At the r2SCAN+rVV10 level, substitutional C on the N site (site 2 of 2) in Hf5N4 (space group R-3m) (1 in 16) shows a substitution energy of 1.23 eV.

According to N12, substitutional Ag on the Cu site (site 2 of 3) in Cu3Pd4Mn (space group P4/mmm) (1 in 12) (remark: not the ground state; doubtful: it includes the strain energy of another functional's geometry) has a substitution energy of 0.43 eV.

According to r2SCAN+D3(BJ), substitutional B on the Al site in ordered In0.875Al0.125As0.375Sb0.625 (space group P3m1) (1 in 4) (remark: doubtful: it includes the strain energy of another functional's geometry) has a substitution energy of 3.45 eV.

According to PBEsol, substitutional Mn on the Cu site in Cu3CsO2 (space group P-3m1) (1 in 18) has a substitution energy of 0.32 eV.

According to PBEsol, substitutional Ta on the Sc site in Ga2Cu2ScY (space group P-3m1) (1 in 6) has a substitution energy of 1.34 eV.

At the LDA level, substitutional Ca on the Ba site (10-fold site) in Sn5Ba3 (space group Cmcm) (1 in 12) (remark: doubtful: it includes the strain energy of another functional's geometry) shows a substitution energy of 0.63 eV.

According to PBEsol, substitutional Ir on the Nb site in Nb2BaO6 (space group Pbam) (1 in 8) has a substitution energy of 8.05 eV.

According to SCAN+rVV10, substitutional Na on the Ca site in Al2Ca2O5 (space group Ima2) (1 in 8) (remark: doubtful: it includes the strain energy of another functional's geometry) has a substitution energy of 4.58 eV.

At the PBEsol level, substitutional I on the Te site (site 1 of 3) in Y3GeTe2 (space group C2/m) (1 in 12) shows a substitution energy of 0.85 eV.

At the r2SCAN level, Al substituting for Si in Ni6SiS2 (space group I4mm) (1 in 4) shows a substitution energy of -0.23 eV.

According to PBEsol, substitutional Ge on the Al site (site 1 of 2) in ordered Sc0.5Al0.5N (space group P3m1) (1 in 8) has a substitution energy of 3.65 eV.

At the PET-MAD-S 1.6 (machine-learned potential) level, substitutional In on the Hg site (site 2 of 2) in Hg3SnSe4 (space group I-42m) (1 in 12) shows a substitution energy of -0.82 eV.

At the HSE06 level, substitutional Cu on the Au site in Au2Pd9Mn (space group P4/mmm) (1 in 4) shows a substitution energy of -0.10 eV.

According to HSE06, substitutional Pb on the In site (site 1 of 2) in In3Ca2 (space group Fdd2) (1 in 18) has a substitution energy of -0.03 eV.

According to PET-OMat-S (machine-learned potential), Bi substituting for Si (next to 6 Ni, 1 Ru and 6 Si) in RuNi3Si4 (space group R3) (1 in 16) has a substitution energy of 3.34 eV.

At the PET-OMat-S (machine-learned potential) level, Sn substituting for Ir in Ba2IrO4 (space group I4/mmm) (1 in 5) shows a substitution energy of -3.27 eV.

At the r2SCAN level, substitutional Ti on the vanadium site in MnVRb2F6 (space group Fm-3m) (1 in 4) shows a substitution energy of 0.13 eV.

At the SevenNet-0 (machine-learned potential) level, substitutional Mo on the Si site in A15 V3Si (space group Pm-3n) (1 in 8) shows a substitution energy of 1.86 eV.

According to r2SCAN+SOC, substitutional C on the N site in Ti4BN2 (space group Cmcm) (1 in 12) (remark: doubtful: it includes the strain energy of another functional's geometry) has a substitution energy of 2.00 eV.

According to HSE06, substitutional Ge on the Si site in Zn2SiO4-V (1 in 4) (remark: doubtful: it includes the strain energy of another functional's geometry) has a substitution energy of 3.27 eV.

At the r2SCAN+rVV10 level, substitutional O on the P site (9-fold site) in Ru6CaP4 (space group P-6m2) (1 in 12) shows a substitution energy of 4.17 eV.

According to vdW-DF-C09, substitutional N on the S site (site 5 of 7) in Zn5Cd2S7 (space group R3m) (1 in 21) (remark: doubtful: it includes the strain energy of another functional's geometry) has a substitution energy of 3.01 eV.

At the mBEEF level, P substituting for S (site 1 of 4) in Hf2ZrNbS8 (space group P-3m1) (1 in 24) (remark: doubtful: it includes the strain energy of another functional's geometry) shows a substitution energy of 3.02 eV.

At the PBEsol level, Lu substituting for Y (17-fold site) in YSi3 (space group I4/mmm) (1 in 8) shows a substitution energy of 0.28 eV.

According to MACE-MPA-0 (machine-learned potential), Fe substituting for Si in Ni3Si (space group Pm-3m) (1 in 8) has a substitution energy of 1.67 eV.

According to LDA, substitutional S on the P site in CoPSe (space group P2_1/c) (1 in 8) (remark: doubtful: it includes the strain energy of another functional's geometry) has a substitution energy of 0.24 eV.

At the PBEsol level, Cd substituting for Zn (site 2 of 2) in BeHgZn2Te4 (space group I-4) (1 in 10) shows a substitution energy of 0.02 eV.

At the rVV10 level, Al substituting for Sn (next to 6 S) in Sn5S6Se4 (space group Cm) (1 in 10) (remark: doubtful: it relaxed to a cell whose proportions differ from the given one's by over 8%) shows a substitution energy of -0.80 eV.

According to HSE06, substitutional Ru on the Pt site in PtTe (space group R-3m) (1 in 14) (remark: doubtful: it includes the strain energy of another functional's geometry) has a substitution energy of 1.54 eV.

According to r2SCAN, substitutional Al on the Si site in Co3Si (space group P6_3/mmc) (1 in 6) (remark: doubtful: the cells may be in different spin or electronic states, so their differences needn't come from the stated change) has a substitution energy of -1.55 eV.

At the r2SCAN+D3(BJ) level, substitutional Y on the Ba site in BaLiAs (space group P-6m2) (1 in 8) shows a substitution energy of 0.84 eV.

According to PET-OMat-S (machine-learned potential), substitutional Si on the Sb site (site 2 of 4) in ZnFe3Sb8 (space group P2/m) (1 in 16) has a substitution energy of 0.52 eV.